Simulation summary

Task: estimate the r2SCAN+rVV10 shifted to the HSE06 gap result for K2In2Sb2O (space group C2/m).
Answer: long-wavelength index of refraction 2.93, electronic contribution to the dielectric constant 8.57, n at 589 nm 3.74, long-wavelength Δn 0.586, birefringence at a wavelength of 589 nm 1.392 and direct absorption onset at α = 1 μm⁻¹ 1.47 eV

Task: estimate the r2SCAN shifted to the HSE06 gap result for triclinic Rb₂Cr₂O₇.
Answer: long-wavelength index of refraction 1.86, electronic contribution to the dielectric constant 3.47, n at 589 nm 1.92, long-wavelength Δn 0.074, birefringence at a wavelength of 589 nm 0.081 and Abbe number 19
In the lab, Rb2Cr2O7 (phase not stated) shows a refractive index of 1.712 (at 589 nm, least principal value).